{"compound": "nitrogen at the Σ5 (001) twist grain boundary in face-centered cubic copper", "system": "most favorable segregation site, 1 solute per 0.64 nm²", "method": "r2SCAN", "nearest Cu neighbour distance from the N solute [angstrom]": 1.97, "Bader charge of the N solute [e]": -1.22, "Voronoi atomic volume of segregated N [Å3]": 8.1}